DFT results

orthorhombic CaCuO(AsO4) (P212121); r2SCAN; V_zz at the Ca nucleus -2.53 ×10²¹ V/m²; EFG asymmetry (Ca) 0.49; magnitude of C_Q(Ca) 2.50 MHz; Ca NQR frequency ν_NQR (highest line) 0.522 MHz; V_zz at the Cu nucleus -18.9 ×10²¹ V/m²; EFG asymmetry (Cu) 0.22
rhombohedral Ca3Ni7Pd2 (R-3m); r2SCAN; calculated band gap 0.0 eV
FeRh5Ga6 (Immm); r2SCAN; maximum sphere-projected spin moment 1.73 μB
orthorhombic La2Ni9Ga (Cmmm); r2SCAN; volume scaling exponent of the magnetic moment 2.34; bulk modulus 142 GPa
hexagonal Cu3SeS (P63mc); r2SCAN; bulk modulus K 84 GPa
CoRhAs (P4/nmm); r2SCAN; Co 3d PDOS per atom integrated over occupied states 7.9; DOS-weighted average of E − E_F over occupied Co 3d states -1.98 eV; Rh 4d PDOS per atom integrated over occupied states 8.3; DOS-weighted average of E − E_F over occupied Rh 4d states -2.57 eV; As 4s PDOS per atom integrated over occupied states 1.5; DOS-weighted average of E − E_F over occupied As 4s states -12.82 eV
Rb2KOBr (P4/mmm); HSE06; calculated lowest direct bandgap 1.76 eV; calculated band gap in the presence of spin-orbit coupling 1.76 eV
Ti5VC4 (C2/m); r2SCAN; imaginary part of the dielectric constant due to interband transitions at 0.5 eV 69; imaginary part of the dielectric constant due to interband transitions at 0.75 eV 49; imaginary part of the dielectric constant due to interband transitions at 1 eV 32; imaginary part of the dielectric constant due to interband transitions at 1.25 eV 24; imaginary part of the dielectric constant due to interband transitions at 1.5 eV 24; imaginary part of the dielectric constant due to interband transitions at 2 eV 16
trigonal ZnHfCl6 (P-31c); r²SCAN+rVV10; nearest-neighbour Hf–Cl distance 2.45 Å; nearest-neighbour Zn–Cl distance 2.46 Å
SrPd4BiAs2 (P4/mmm); r2SCAN; unscreened plasma frequency 4.47 eV; RMS Fermi velocity 6.05 ×10⁵ m/s; bulk resistivity × electron mean free path 15.4 ×10⁻¹⁶ Ω m²; lowest plasma frequency ω_p 3.93 eV; largest principal plasma frequency 4.72 eV; ρλ product along the best axis 13.9 ×10⁻¹⁶ Ω m²
monoclinic Sr2UMoO6 (P21/c); r²SCAN+U; J_s 0.32 T
hexagonal Ba5Sb3 (P63/mcm); r²SCAN+rVV10; band gap pressure coefficient 51.7 meV/GPa; calculated dE_g/d ln V -1.39 eV; calculated volume deformation potential of the minimum direct band gap 0.14 eV; volume scaling exponent of the magnetic moment 0.04; bulk modulus 26.8 GPa